DFT results

We ran HSE06-D3(BJ)//r²SCAN+rVV10 on the reaction LaH2* + Cl* → La vacancy + LaH2Cl(g) at a top La atom (originally bonded to 8 Cl) on LaCl₃ (101̄0) surface (1.96 nm² surface cell) (remark: not checked against measurements) and found that its ΔE_des of the etch product is 5.37 eV.

When the reaction Zr(CH3)2* + 2 F* → Zr vacancy + ZrF2(CH3)2(g) at a top Zr atom (originally bonded to 6 F; already out on the surface, 6.4 Å from its lattice site) on fluorinated (1̄11) surface of monoclinic ZrO₂ with 18.0 F atoms per nm² (for a reconstructed variant of the surface, lateral cell area 1.33 nm²) is calculated with ωB97M-V//r²SCAN+rVV10 (remark: not checked against measurements; includes a rearrangement of the surface; the surface has many rebuilt forms, and lower ones may exist; the surface is metastable, as it has a lower form), the ΔE_des of the etch product is 2.26 eV.

When the reaction Zr(NMe3)* + 4 F* → Zr vacancy + ZrF4(NMe3)(g) at a top Zr atom (originally bonded to 6 F) on β-ZrF4(100) (1.54 nm² cell) is calculated with r²SCAN+rVV10 (remark: not checked against measurements), the ΔE_des of the etch product is 4.00 eV.

When the reaction Sc(NMe2)* + 2 F* → Sc vacancy + ScF2(NMe2)(g) at a top Sc atom (originally bonded to 6 F) on ScF₃(100) surface at a six-coordinate site (1.62 nm² surface cell) is calculated with HSE06-D3(BJ)//r²SCAN+rVV10 (remark: not checked against measurements; includes a rearrangement of the surface; the vacancy's form may be peculiar to r2SCAN+rVV10), the ΔE_des of the etch product is 5.08 eV.